NiAuZn2 [P4/mmm] by r²SCAN → electronic density of states at the Fermi level N(EF) 0.38 per eV per atom